Crystal	Symmetry	System	Theory	Remark	Result
Al7SiSr2	P-4m2, #115	-	hybrid DFT (HSE06)	-	density of states within about 0.4 eV of the Fermi energy 0.241 states/eV per atom
BaS3Te (001)	Pnma, #62	11.0-Å-thick slab	DFT (PBEsol)	-	surface energy 0.29 J m⁻²
NiZn3Zr4 (110)	P4/mmm, #123	9.2-Å-thick slab	hybrid DFT (HSE06)	-	density of states within about 0.2 eV of the Fermi energy 0.720 states/eV per atom
AgBrCl2ILiTl2	Pmm2, #25	-	DFT (r2SCAN)	-	E_form -1.11 eV/atom
AsCuZn (11-20)	P63mc, #186	8.2-Å-thick slab	DFT (PBEsol)	-	conduction band minimum below the vacuum level 4.35 eV
Ba3Ca	-	thin (110)-oriented layer, ca. 14 Å thick, outermost barium exchanged for strontium	DFT (r2SCAN)	-	computed energy gap 0.00 eV
RhSr2Zn (11-20)	R3m, #160	8.6-Å-thick slab	HSE12s	doubtful	density of states within about 0.2 eV of the Fermi energy 0.507 states/eV per atom
Co4Ge6Mg (001)	I-42m, #121	8.6-Å-thick slab	DFT (r2SCAN)	doubtful: the average over energy may be far from the value at the Fermi level itself, and can even change the other way	density of states within about 0.2 eV of the Fermi energy 0.327 states/eV per atom
Cl6PoRb2 (101)	I4/m, #87	6.0-Å-thick slab	BEEF-vdW	doubtful: it includes the strain energy of another functional's geometry	surface energy 0.12 J m⁻²
Al4Cr	-	thin (101)-oriented layer, approximately 12 Å in thickness, {215}-oriented in the parent tetragonal frame, gold in place of the outermost aluminum	hybrid DFT (HSE06)	-	net magnetization 0.61 μ_B/atom
ScZn2BiO6	R3	-	r²SCAN50	-	computed occupied-unoccupied gap 6.205 eV
BaO6Ti4	P4/mmm, #123	V_Ti^{×} center (5-fold site), 33 atoms/cell	HSEsol	-	density of states within about 0.4 eV of the Fermi energy 0.226 states/eV per atom
GePdTi (11-20)	P63mc, #186	8.4-Å-thick slab	r²SCAN+rVV10	-	vacuum work function 4.45 eV
AsSb2Sn3 (001)	I4/mmm, #139	17.9-Å-thick slab	r²SCAN+SOC	-	vacuum work function 4.35 eV
AuH2Li	R-3m, #166	-	mTASK	-	harmonic average of the effective mass of holes over crystal directions 0.192 m_e
Cl6LiRb2Ti (10-10)	P-3m1, #164	12.1-Å-thick slab	DFT (PBEsol)	-	surface energy 0.11 J m⁻²